DFT results

Compound, Case, Functional, Remark, Energy (enthalpy) relative to AbbA BccB stacking [meV per unit cell]
a parallel bilayer of GaSe midway between AbbA BccB and AbbA CaaC stacking, "under a vertical pressure of 1 GPa, sites lettered from the bottom, anions in capitals", HSE06-D3(BJ) on r²SCAN+rVV10 geometries, "not checked against measurements; sensitive to the layer spacing, which this method didn't relax", 29.32